DFT results

OsTaLiGe (space group F-43m, #216) by PBE0 → calculated bandgap 1.9 eV
Bi2Ir (space group Fm-3m) by WC+SOC → density of states within about 0.2 eV of the Fermi energy 0.639 states/eV per atom, average Fermi velocity 6.022 10⁵ m/s